Calculated properties

Rh/TaN/Rh via interface, fcc Rh(111) on both sides, with 7 atomic planes of N-terminated rock-salt TaN(111), bottom-up layer order, 4:3:4 surface meshes in the common cell, largest strain 0.1%, in-plane misorientation of close-packed rows 30° between layers 1 and 2 and 30° between layers 2 and 3, crystal axes of the two leads aligned
functional: r2SCAN
remark: this method missed its lab check; an idealized interface; a layer is distorted or partly rebuilt; counted to the lower form of the bare face; it has moments that may be an artifact
work of adhesion (W_adh) of the TaN interlayer to the lower Rh: 1.96 J/m²
adhesion strength as work of adhesion, TaN to overlying Rh: 1.94 J/m²

[Ru(C6H18N4)(H2O)2]3+ (solvent: water), octahedral, doublet, ligand bound by 4 amine N; ligand, in any protonation state: triethylenetetramine
functional: ωB97M-V/SMD//B3LYP-D4 with no outer waters
Ru partial atomic charge (IAO): 1.23 e
intrinsic atomic orbital charge on the triethylenetetramine ligand: 1.36 e
IAO group charge averaged over the water ligands: 0.21 e
net atomic charge of the most positive H from IAO population analysis: 0.450 e
spin density condensed to the ruthenium atom: 1.00

Pd2Si (space group P-62m), Na_Si center, lowest-energy inequivalent site
functional: optB86b-vdW on r2SCAN geometries
remark: not checked against measurements
heat of solution of sodium (references: bulk Na and bulk Si): 1.95 eV

beryllium- and zirconium-codoped wurtzite GaN, with 4.17% and 4.17% of cation sites occupied, respectively, σ = 0, single SQS configuration, Ga44Be2Zr2N48
functional: r2SCAN+rVV10
mean Z*⊥(Ga), perpendicular to c: 2.64 e
mean Born dynamical charge of Ga along [0001] or [001] (c axis): 2.78 e
mean Z*⊥(Be), perpendicular to c: 1.88 e
mean Born dynamical charge of Be along [0001] or [001] (c axis): 1.95 e
mean Z*⊥(Zr), perpendicular to c: 3.71 e
mean Born dynamical charge of Zr along [0001] or [001] (c axis): 4.19 e

MoO2I2 adsorbed on Mo(321) precovered with 7.2 CH3 per nm², 1.11 nm² cell
functional: RPBE//rev-vdW-DF2
remark: the same calculation in rev-vdW-DF2 missed its lab check on clean surfaces; the layer rearranges into a higher form than its reference, and a lower one may exist; it may split as it lands; the search may have missed a lower arrangement of the layer
ΔE_ads relative to the clean surface (positive = weaker adsorption): 3.94 eV

GeO2 glass, one H2O molecule, static structure, most stable location in one simulation box, center-to-nearest-atom distance in undisturbed glass: 2.35 Å, shortest contact: H···O 1.74 Å
functional: r2SCAN+rVV10
remark: a learned potential made the glass
molecular Bader charge: 0.06 e
largest bond distance within the molecule: 0.989 angstrom
maximum displacement magnitude among the glass matrix atoms: 0.39 angstrom
strain energy of the glass network: 0.81 eV

PTa (space group I41md), freestanding 0.57 nm thick membrane with (001) surface orientation, made, 4 atomic layers thick, inequivalent surfaces, Ta-terminated top covered by an ordered fluorine overlayer at 9 atoms nm⁻², T = 300 K, current ∥ the more conductive in-plane ⟨100⟩ axis
functional: RPBE on rescaled r2SCAN geometries
remark: not checked against measurements; for the clean film: functionals differ widely on its moments
ballistic conductance relative to the clean film along the same crystal direction: 1.11

clean Rh(111), Cl atom (bonded to 3 Rh of the surface; one of 2 alike) of reacted MoOCl4 (split into Cl2MoO (on Rh) and 2 × Cl (on Rh)), adsorbed at an areal density of 1.01/nm²
functional: RPBE ΔSCF on r2SCAN+rVV10 geometries
remark: its lab check passed, but had no case like this; other products may be lower
BE(Cl 2p3/2) relative to the Fermi edge with single-line experimental calibration: 198.65 eV

elementary step SiI3N(CH3)2* → SiI2N(CH3)2* + I* at the Si/Ti-terminated (0001) surface of Ti5Si3
functional: r2SCAN+rVV10//rev-vdW-DF2
remark: the same calculation in rev-vdW-DF2 missed its lab check; run without spin, with rev-vdW-DF2's change with spin added; the program warned about an electronic state; it probably has a faster way to split; the saddle is mainly another motion than the bond's breaking
activation energy from the adsorbed reactant: 0.00 eV
TS energy vs. gas-phase reactant: -2.03 eV

W replacing Ga, plus added F, near the interface of an amorphous HfO2 layer on amorphous InGaZnO4, 2.8 angstroms inside the InGaZnO4 (amorphous) from interface 1
functional: HSE06
remark: one site in one model; its depth differs with its charge
total spin magnetic moment (q = +2): 0.00 Bohr magnetons

aqueous conversion of [Cu(HO2)(H2O2)(O2)(H2O)] (square planar, triplet, ligand bound by 2 O and 1 OH, protonated at O ×2 and coordinated O) to [Cu(HO2)(H2O2)(O2)(H2O)] (square pyramidal, triplet, ligand bound by 3 O and 1 OH, protonated at O ×2 and coordinated O), ligand, in any protonation state: peroxide
functional: PBE0-D3(BJ)/SMD//B3LYP-D4 with no outer waters
remark: not checked against measurements; a ligand is largely a radical, so the oxidation state is only formal
standard-state Gibbs free energy change (25 °C): -7.4 kJ/mol

monoclinic Ga2O3, (Mg_Ga–Fe_Ga) defect complex, charge +1, spin 3/2, on the Ga site with 6 O at a mean 2.00 Å and the Ga site with 6 O at a mean 2.00 Å, about C1 symmetry, nucleus: O with 1 Fe at 1.83 Å and 2 Ga at 1.91 to 2.05 Å, 1.83 Å from the atom with the most spin
functional: HSE06
remark: the ground state is unsure
p-projected spin magnetization within the atom's PAW sphere: 0.026 electrons

interstitial O near the interface of amorphous ZrO2 on amorphous SiO2, 0.6 Å into the amorphous ZrO2 from interface 1, bonded to 2 O at charge +2, bonded to 2 Si + 1 Zr at charge -2
functional: r2SCAN
remark: one site in one model; the defect moves or rebonds away from this site; its depth differs with its charge; the same calculation in HSE06 missed its lab check
effective correlation energy U for defect charge q = +1: 1.48 eV

HfO2 (space group Pca21), Sc on Hf's site next to Zr on Hf's site, charge 0, spin 1/2, about C1 symmetry, nucleus: O with 1 Zr at 2.02 Å, 1 Hf at 2.10 Å and 1 Sc at 2.16 Å, 2.69 Å from the atom with the most spin
functional: HSE06
remark: the electron may be partly the host's own
¹⁷O A_iso: -5.06 MHz
¹⁷O anisotropic HFCC A_aniso (A∥ = A_iso + 2A_aniso): -6.12 MHz
¹⁷O CQ: -0.93 MHz
asymmetry of the EFG tensor: 0.87
∫(ρ↑ − ρ↓) dV over the atom's Voronoi cell: 0.033 electrons
atomic s spin population ρs (PAW sphere): 0.001 electrons

monoclinic O2Zr, C_O center, at the O site with 4 Zr neighbors (average distance 2.21 Å), spin moment 1 μB in the +1 charge state and 0 μB in the 0 charge state, with the +1 charge state in a metastable structure
functional: HSE06
remark: one charge is never the lowest (negative U); such values missed their lab check
Franck–Condon relaxation energy in charge state +1 after a vertical transition from charge state 0: 1.21 eV
Huang–Rhys factor in charge state +1, starting from the geometry of charge state 0: 33
energy of the effective phonon mode at charge +1, 1D configuration coordinate for the +1/0 transition: 32 meV
Franck–Condon relaxation energy in charge state 0 after a vertical transition from charge state +1: 1.14 eV
Huang–Rhys factor in charge state 0, starting from the geometry of charge state +1: 30
energy of the effective phonon mode at charge 0, 1D configuration coordinate for the +1/0 transition: 32 meV

Mo3Al (space group Pm-3n), Mn migration by the vacancy mechanism, on Mo's site, paired with a vacancy of Mo
functional: RPBE on r2SCAN geometries
remark: not checked against measurements; an upper bound; activation energies built on it missed their lab check
activation energy for migration in the [010] direction: 2.94 eV
upper bound on the 3D migration barrier: 2.94 eV
E_saddle,max (solute hops) − E_min (solute–vacancy pair): 2.28 eV

splitting of Si(OH)3–CH3 (a cluster mimicking low-k organosilica) at the Si–C bond by F⁻ in water, associative pathway, 2 additional explicit waters, etchant concentration 1 mol/L
functional: B3LYP-D4/C-PCM
remark: this method missed its lab check
ΔG at 25 °C from the lower to the upper of the two points defining the ωB97M-V barrier: 172.7 kJ/mol

In-Ga-Zn oxide (amorphous, 1:4:1 metal atomic ratio), In atom (neighbours O at 2.07, 2.09, 2.15, 2.25, 2.30, 2.35 and 2.50 Å; nearest metal Ga at 3.00 Å), melt-quench model no. 5, without defects
functional: HSE06 ΔSCF on r2SCAN geometries
remark: not checked against measurements; a learned potential made the glass
In 3d core-level binding energy shift relative to the In average in the defect-free film: -0.52 eV

orthorhombic (Pca2_1) Hf0.5Zr0.5O2(001) ferroelectric capacitor with W(110) electrodes at zero bias, 8 cation planes thick, ordered alloy, bcc W strained to fit the film, abrupt single-domain model, polarization counted from cubic fluorite, with 1 O added for each outermost cation at its top interface
functional: LDA on r2SCAN+rVV10 geometries
remark: not checked against measurements; such voltages were far off in lab checks, mostly with the wrong sign
built-in bias from the top-minus-bottom electron barrier difference at zero electric displacement: -0.02 V

aqueous conversion of [Te(HO2)(OH)3] (seesaw, singlet, ligand bound by 1 O, protonated at O) to [Te(HO2)(OH)3(H2O)] (square pyramidal, singlet, ligand bound by 1 O, protonated at O), balanced by liquid water; ligand, in any protonation state: peroxide
functional: PBE0-D3(BJ)/SMD//B3LYP-D4 with no outer waters
remark: not checked against measurements
standard-state Gibbs free energy change (25 °C): 8.4 kJ/mol

AlNi (space group Pm-3m), under (001)[100] shear, all other stress components relaxed
functional: RPBE
remark: not checked against measurements; in r2SCAN an instability sets in before the peak
engineering shear strain at peak shear stress: 22.3 %

2H-MoS2, (Se_S–C_S) defect complex, 2H polytype, at the measured lattice, charge 0, atom: Mo with 1 C at 2.02 Å, 4 S at 2.40 to 2.41 Å and 1 Se at 2.55 Å, 2.0 Å from the defect
functional: r2SCAN
Mo Bader charge q (ground state): 1.28 e
Δq_Bader(Mo) relative to the pristine bulk: 0.02 e

first intermediate in the aqueous oxidation of the Si-H bond of SiH(OH)2-H by peracetic acid, 3 further explicit waters, etchant at 1 mol/L, multistep oxidation; at this point: adduct
functional: B3LYP-D4/C-PCM
interatomic distance r(Si-H) for the bond to the departing group: 1.480 angstrom

gaseous Se(CF3)2, name: bis(trifluoromethyl)selenium
functional: binary-encounter-Bethe (BEB) theory on G0W0 levels//ωB97X-D3(BJ)
remark: not checked against measurements
Maxwellian-averaged ionization rate coefficient at an electron temperature of 2 eV: 1.3e-16 m³/s
Maxwellian-averaged ionization rate coefficient at an electron temperature of 3 eV: 1.2e-15 m³/s
Maxwellian-averaged ionization rate coefficient at an electron temperature of 5 eV: 9.6e-15 m³/s
Maxwellian-averaged ionization rate coefficient at an electron temperature of 10 eV: 6.3e-14 m³/s

PdSi (space group Pnma), freestanding 1.38 nm thick membrane with (010) surface orientation, made, number of atomic layers N = 8
functional: PBEsol + non-self-consistent spin-orbit coupling on rescaled r2SCAN geometries
density of states at the Fermi level: 0.316 states/(eV atom)

OH-terminated α-quartz SiO2(0001) with 9.7 geminal OH groups per nm², ordered monolayer of the aminosilane C10H16F9NSi (O-H* + R-SiMe2(NMe2) → O-SiMe2R* + HNMe2, R = 1H,1H,2H,2H-perfluorohexyl), 2-molecule cell, 2.44 molecules/nm²
functional: rev-vdW-DF2
remark: this kind of calculation missed its lab check
monolayer thickness d between the uppermost atoms of the uncoated substrate and of the molecules, neglecting H: 8.7 angstrom

amorphous gallium zinc oxide with an atomic Ga:Zn ratio of 5:1, Ga atom (bonded to 5 O at 1.85 to 2.07 Å) (the higher in coupling of 2 such), melt-quench model no. 6, without defects
functional: HSE06 on r2SCAN geometries
remark: such values missed their lab check; a learned potential made the glass; the sign means little, as η is near 1
⁷¹Ga quadrupolar coupling constant C_Q: 8.0 MHz

amorphous gallium zinc oxide with an atomic Ga:Zn ratio of 1:1, O atom (neighbours Ga at 1.81 Å (which has 4 O), Ga at 1.84 Å (4 O), Zn at 2.11 Å (4 O); 3.52 Å from the defect) at an O vacancy (charge +2; the missing O was bonded to 2 Ga and 1 Zn; nearest metals Zn at 2.5 Å, Ga at 2.9 Å, Ga at 2.9 Å, Zn at 2.9 Å and Ga at 3.1 Å), convolved with a 1 eV broadening function, energies calibrated on the observed peak of ZnO
functional: r2SCAN with half a core hole
remark: such values missed their lab check; a learned potential made the glass; includes a lasting rearrangement of the glass
leading-edge position of the O K-edge XAS at σ_abs = 0.25 Mb: 532.41 eV
absorption-weighted mean photon energy ⟨E⟩ at the O K edge from 528 to 548 eV: 538.97 eV
O K-edge XAS peak position (1st of 2 peaks): 536.3 eV
energy of the 2nd of 2 peaks in the O K-edge XANES: 537.8 eV

amorphous Zn2SiO4, reaction Zn-O + HF → Zn-F + H-O of one molecule with one Zn-O bond, at one 1.95 Å bond picked as typical, with the attacked Zn bonded to 4 O, and the leaving O to 1 Si and 2 Zn at angles of 109° and 135° to the bond
functional: transition-state theory on r2SCAN+rVV10
remark: not checked against measurements; a learned potential made the glass; other bonds change too; may be several orders of magnitude too high; the search is unsure in glasses with a metal; rough, as the saddle's unstable mode wasn't resolved; the attacked bond doesn't fully break; a higher saddle may lie on the way; no tunnelling or back reaction
log10 of the reaction rate per bond in s⁻¹ at 25 °C, in equilibrium with the gas at 1 bar: -5.5

gas-phase dissociative electron attachment e⁻ + NiH(iPr-amd) → Ni(iPr-amd)⁻ (rearranged) + H, iPr-amd: N,N'-diisopropylacetamidinato
functional: B2GP-PLYP-D3(BJ)//ωB97X-D3(BJ)
remark: not checked against measurements; lacks the spin-orbit correction
Eth (thermochemical, 0 K): 1.69 eV

C interstitial near the nitrided SiO2/4H-SiC interface on the polar faces, 0.6 Å into the amorphous SiO2 from interface 2, the C face, (000-1), of 4H-SiC against nitrided SiO2, bonded to 1 C + 1 O at charge +2, bonded to 1 C + 1 O + 1 Si at charge -2
functional: HISS
remark: one site in one model; shallow levels aren't counted; includes a wider rearrangement of the stack; the defect moves or rebonds away from this site
trap charge state in equilibrium with EF at Ev of 4H-SiC: 2 e
q at EF = E_CBM (4H-SiC): -1 e

otherwise clean GaSb(110) surface, reaction H* + H* → H2(g) (recombinative desorption) at two top atoms that face each other across a trough (Ga-H and Sb-H), 1.58 nm² simulation cell
functional: r2SCAN+rVV10
R(H-H) in the transition-state geometry, new bond: 1.31 angstrom
R(Ga-H) in the transition-state geometry, bond broken: 1.71 angstrom
R(Sb-H) in the transition-state geometry, bond broken: 1.89 angstrom
minimum possible magnitude of the imaginary frequency at the saddle point: 1069 1/cm